Computed values

| formula | space group | system | method | remark | principal ¹⁷O hyperfine value (smallest in size) [MHz] | principal ¹⁷O hyperfine value (middle in size) [MHz] | principal ¹⁷O hyperfine value (largest in size) [MHz] | core-polarization part of the isotropic ¹⁷O hyperfine coupling [MHz] |
|---|---|---|---|---|---|---|---|---|
| baddeleyite (ZrO₂) | - | chlorine–yttrium complex (ClO–YZr), charge +1, spin 1/2, on the O site with 3 Zr at a mean 2.09 Å, about C1 symmetry, nucleus: O with 3 Zr at 2.21 to 2.30 Å and 1 Cl at 2.37 Å, with the most spin | DFT-HSE06 | this charge is never the stable one | 68.2 | 68.9 | -287 | 102 |
| InGaZnO₄ | P2/m, monoclinic | lithium–zinc complex (LiZn–ZnGa), Ga and Zn ordered in rows, charge +1, spin 3/2, about C1 symmetry, nucleus: O with 1 Ga at 1.93 Å and 2 Zn at 2.06 to 2.08 Å, 5.87 Å from the atom with the most spin | DFT-HSE06 | - | 21.0 | 21.3 | -94.1 | 33.2 |
| HfSiO₄ | I4₁/amd, tetragonal | substitutional zinc on the hafnium site (ZnHf), charge -1, spin 1/2, about Cs symmetry, nucleus: O with 1 Si at 1.67 Å and 1 Hf at 2.16 Å, with the most spin | DFT-HSE06 | this charge is never the stable one | 65.0 | 66.3 | -280 | 96.9 |
| monoclinic HfO2 | P21/c | Sn on Hf's site next to interstitial Li, charge 0, spin 1/2, about C1 symmetry, nucleus: O with 2 Hf at 2.03 to 2.13 Å, 1 Sn at 2.14 Å and 1 Li at 2.22 Å, 2.14 Å from the atom with the most spin | DFT-HSE06 | this charge is never the stable one | -58.7 | -58.8 | -89.7 | 7.65 |
| anatase TiO2 | I41/amd | N on O's site next to Y on Ti's site, charge -1, spin 1/2, about C2v symmetry, nucleus: O with 2 Ti at 1.85 to 1.93 Å and 1 Y at 2.14 Å, 2.73 Å from the atom with the most spin, mean of 2 alike | DFT-HSE06 | this charge is never the stable one | -0.49 | 0.87 | -1.45 | 0.64 |
| sapphire (Al₂O₃) | - | substitutional manganese on the aluminum site (MnAl), charge -1, spin 5/2, about C3 symmetry, nucleus: O with 3 Al at 1.81 to 1.93 Å and 1 Mn at 2.21 Å, 2.21 Å from the atom with the most spin, mean of 3 alike | DFT-HSE06 | - | -6.77 | -6.89 | -11.8 | 0.90 |
| C-type Y₂O₃ | - | zirconium–vacancy complex (ZrY–VO), charge 0, spin 1/2, on the Y site with 6 O at a mean 2.28 Å, about C1 symmetry, nucleus: O with 4 Y at 2.23 to 2.30 Å, 4.28 Å from the atom with the most spin | DFT-HSE06 | - | -5.20 | -5.35 | -12.9 | 1.72 |
| rutile GeO2 | P42/mnm | Au on Ge's site, charge -1, spin 1, about D2h symmetry, nucleus: O with 2 Ge at 1.81 Å and 1 Au at 2.07 Å, 2.07 Å from the atom with the most spin, mean of 2 alike | DFT-HSE06 | - | -61.2 | -61.6 | -92.1 | 7.27 |
| α-quartz SiO2 | P3221 | C on Si's site next to Zr on Si's site, charge -1, spin 1/2, about C1 symmetry, nucleus: O with 2 Si at 1.60 Å, 2.72 Å from the atom with the most spin | DFT-HSE06 | a lower, rearranged state exists | -5.13 | -5.29 | -12.3 | 1.45 |
| β-Ga2O3 | C2/m | Pb on Ga's site, charge 0, spin 1/2, on the Ga site with 6 O at a mean 2.00 Å, about Cs symmetry, nucleus: O with 2 Ga at 1.83 to 1.93 Å and 1 Pb at 2.20 Å, 2.2 Å from the atom with the most spin, mean of 2 alike | DFT-HSE06 | this charge is never the stable one | -62.2 | -62.4 | -135 | 19.5 |
| HfZrO4 | Pc | Fe on Hf's site, polar orthorhombic phase, Hf and Zr in alternate (001) planes, charge +1, spin 5/2, about C1 symmetry, nucleus: O with 1 Fe at 1.86 Å and 2 Zr at 2.10 to 2.25 Å, 1.86 Å from the atom with the most spin | DFT-HSE06 | a lower, rearranged state exists | -0.43 | -8.97 | -9.46 | 0.95 |
| hexagonal La₂O₃ | P3̄m1, trigonal | substitutional antimony on the lanthanum site (SbLa), charge +1, spin 1/2, about C3v symmetry, nucleus: O with 5 La at 2.44 to 2.82 Å, 3.21 Å from the atom with the most spin, mean of 3 alike | DFT-HSE06 | this charge is never the stable one | -3.72 | -3.85 | -15.6 | 3.23 |